compound	symmetry	case	theory	result
PbSi5Ge6	P3m1, #156	at 1 GPa	HISS+SOC	density of states within about 0.4 eV of the Fermi energy 0.106 states/eV per atom
Mg4ZnHgAs4	P3m1, #156	-4.5% uniaxial strain along [0001], other dimensions held	HSEsol	calculated VBM–CBM gap 0.58 eV
CoCu3Al4	P4/mmm, #123	-	MACE-MPA-0 (machine-learned potential)	Voigt–Reuss–Hill shear modulus 45.75 GPa; Young's modulus E in the Hill approximation 123.4 GPa; c11 178.9 GPa; c12 122.3 GPa; c13 123.7 GPa; c33 140.6 GPa
V2Ta4C3N3	P3m1, #156	-	HSE06	density of states within about 0.4 eV of the Fermi energy 0.450 states/eV per atom
MgHg2ZnTe4	P-4m2, #115	+0.5% uniaxial strain along [001]	HSE06	lattice parameter along the a axis 4.541 Å; c lattice constant 12.92 Å; density 6.240 g/cc; avg. NN distance rNN 2.764 Å; minimum first-shell distance around Hg 2.832 Å; distance from Hg to its farthest first-shell neighbor 2.834 Å
Ta7Ru	I4/mmm, #139	-	vdW-DF2	density of states within about 0.2 eV of the Fermi energy 0.956 states/eV per atom
W2FeB2	P4/mbm, #127	+1.5% uniaxial strain along [001]	LDA	net magnetization 0.28 μB per atom
IrHgS4	P2/m, #10	-	PBEsol	V/N 18.9 Å³ per atom